formula & space group & case & theory & result \\
\hline
Pt$_2$RhSc & P4/mmm & under uniaxial strain of +1% in the [100] direction & OFR2 & theoretical band gap 0.00 eV \\
MgHg2Zn2Te5 & R3m & - & PET-MAD-S 1.6 (machine-learned potential) & bulk modulus 41 GPa \\
NiAu$_2$ScB & P4/mmm & - & HSEsol & theoretical band gap 0.00 eV \\
Hf2N2S & Immm & -2.4% uniaxial strain along [010] & DFT (LDA) & energy relative to the unstrained cell 7.366 meV/atom; uniaxial stress, positive in tension -6.042 GPa \\